We ran HSE06 on r2SCAN geometries on an O atom (bonded to 2 In and 2 Zn at 2.05 to 2.21 Å) in a-InGaZnO4 (low density, 4.75 g/cc) (defect-free, quenched sample 4) (remark: such values missed their lab check; a learned potential made the glass) and found that its quadrupole coupling C_Q of ¹⁷O is 2.54 MHz.